## SrRuO3(010) [Pnma] deposited on FeP2(101) [Pnnm]
r²SCAN+rVV10 results
remark: this method failed a lab check: work of separation
work of separation: 2.86 J/m²

## Ag2BaSnS4(001) [I222] deposited on Ta2O5(111) [C2/c]
r²SCAN+rVV10 results
work of separation: 0.723 J/m²
shortest distance across: 2.68 Å
interface dipole: -0.108 eV

## Nb4AlC3(0001) [P63/mmc] deposited on TaB2(0001) [P6/mmm]
r²SCAN+rVV10 results
work of separation: 5.93 J/m²
shortest distance across: 3.02 Å
contact potential: -0.286 eV

## Ga(001) [Cmce] deposited on IrO2(110) [P42/mnm]
r²SCAN+rVV10 results
work of separation: 2.58 J/m²
shortest distance across: 2.02 Å
contact potential: -1.83 eV

## Pb2ZrTiO6(110) [I4mm] [perovskite (100)] deposited on PdSe2(001) [Pbca]
r²SCAN+rVV10 results
work of separation: 0.625 J/m²
shortest distance across: 2.84 Å
interface dipole: 0.154 eV

## NbSe2(0001) [P63/mmc] deposited on CaMg2As2(0001) [P-3m1]
r²SCAN+rVV10 results
remark: this method failed a lab check: work of separation
work of separation: 0.759 J/m²

## Ti2GaN(0001) [P63/mmc] deposited on TiC(100) [Fm-3m]
r²SCAN+rVV10 results
work of separation: 4.28 J/m²
shortest distance across: 2.18 Å
contact potential: 0.312 eV

## ZrO2(001) [P42/nmc] deposited on BaGeF6(10-10) [R-3m]
r²SCAN+rVV10 results
work of separation: 0.391 J/m²
shortest distance across: 2.26 Å
interface dipole: 0.904 eV

## Al(111) [Fm-3m] deposited on TiSe2(0001) [P-3m1]
r²SCAN+rVV10 results
work of separation: 0.737 J/m²
shortest distance across: 2.59 Å
contact potential: -1.40 eV

## SrGeO3(100) [C2/c] deposited on BaTe2(101) [I4/mcm], lattice match 2
r²SCAN+rVV10 results
work of separation: 0.988 J/m²
shortest distance across: 2.59 Å
interface dipole: -0.909 eV

## SrGa4(101) [I4/mmm] deposited on BaPdS2(010) [Cmcm]
r²SCAN+rVV10 results
remark: this method failed a lab check: work of separation
work of separation: 1.08 J/m²

## SiC(110) [F-43m] deposited on PtAs2(110) [Pa-3], lattice match 2
r²SCAN+rVV10 results
work of separation: 3.16 J/m²
shortest distance across: 1.92 Å
interface dipole: 0.468 eV

## P-3m1 SiTe2(01-11) on Pnma TiSi(110)
r²SCAN+rVV10 results
work of separation: 1.56 J/m²
shortest distance across: 2.54 Å
contact potential: 0.333 eV

## SiSe2(010) [Ibam] deposited on ZnSe(110) [F-43m]
r²SCAN+rVV10 results
work of separation: 0.151 J/m²
shortest distance across: 3.52 Å
interface dipole: -0.135 eV

## YZn(110) [Pm-3m] deposited on Co2FeGa(110) [Fm-3m]
r²SCAN+rVV10 results
work of separation: 3.09 J/m²
shortest distance across: 2.40 Å
contact potential: -1.04 eV

## TiO2(101) [I41/amd] deposited on BaGeO3(001) [P212121]
r²SCAN+rVV10 results
work of separation: 0.785 J/m²
shortest distance across: 1.91 Å
interface dipole: 1.85 eV

## R32 Ni3Se2(10-11) on P63/mmc Cr2AlC(0001), fit 3
r²SCAN+rVV10 results
work of separation: 3.07 J/m²
shortest distance across: 2.30 Å
contact potential: -0.0920 eV

## NiAl(110) [Pm-3m] deposited on OsAs2(001) [Pnnm]
r²SCAN+rVV10 results
remark: this method failed a lab check: work of separation
work of separation: 2.80 J/m²

## Fm-3m Pt(110) on Fd-3m La2Zr2O7(110)
r²SCAN+rVV10 results
remark: this method failed a lab check: work of separation
work of separation: 1.29 J/m²

## Te(10-10) [P3121] deposited on FeF2(101) [P42/mnm]
r²SCAN+rVV10 results
work of separation: 0.474 J/m²
shortest distance across: 2.80 Å
interface dipole: -0.179 eV

## Pmc21 ScAlN2(110) [wurtzite (10-10)] on P21/c La2SiO5(100)
r²SCAN+rVV10 results
work of separation: 1.43 J/m²
shortest distance across: 1.87 Å
interface dipole: 0.704 eV

## Bi2Al4O9(010) [Pbam] deposited on CuAlS2(101) [I-42d]
r²SCAN+rVV10 results
work of separation: 0.572 J/m²
shortest distance across: 1.76 Å
interface dipole: -1.57 eV

## TmAu(111) [Pm-3m] deposited on SrS(100) [Fm-3m]
r²SCAN+rVV10 results
remark: this method failed a lab check: work of separation
work of separation: 1.10 J/m²

## F-43m GaP(111)B on R-3m Bi2Te2Se(0001), fit 2
r²SCAN+rVV10 results
work of separation: 0.425 J/m²
shortest distance across: 2.65 Å
interface dipole: 0.484 eV

## P6/mmm LaCu2(10-11) on Fm-3m TaN(100), fit 2
r²SCAN+rVV10 results
work of separation: 1.91 J/m²
shortest distance across: 2.12 Å
contact potential: -0.257 eV

## LiC(011) [Immm] deposited on MgTe2O5(001) [Pbcn]
r²SCAN+rVV10 results
work of separation: 0.271 J/m²
shortest distance across: 2.11 Å
interface dipole: -0.0418 eV

## HfSiO4(101) [I41/amd] deposited on Ba3P2O8(01-15) [R-3m]
r²SCAN+rVV10 results
work of separation: 1.69 J/m²
shortest distance across: 2.07 Å
interface dipole: -0.397 eV

## CdTe(110) [F-43m] deposited on CaF2(110) [Fm-3m], lattice match 2
r²SCAN+rVV10 results
work of separation: 0.247 J/m²
shortest distance across: 2.23 Å
interface dipole: 0.826 eV

## I41/amd Sn(110) on Pm-3m TmAu(110)
r²SCAN+rVV10 results
work of separation: 1.88 J/m²
shortest distance across: 2.77 Å
contact potential: 0.905 eV

## Pt2B(0001) [P63/mmc] deposited on TiSi2(111) [Fddd]
r²SCAN+rVV10 results
work of separation: 3.38 J/m²
shortest distance across: 2.27 Å
contact potential: 0.838 eV

## CdSe(111)A [F-43m] deposited on MoSe2(0001) [P63/mmc]
r²SCAN+rVV10 results
work of separation: 0.204 J/m²
shortest distance across: 3.18 Å
interface dipole: -0.118 eV

## Fm-3m PtIn2(110) on F-43m AlSb(110)
r²SCAN+rVV10 results
remark: this method failed a lab check: work of separation
work of separation: 1.45 J/m²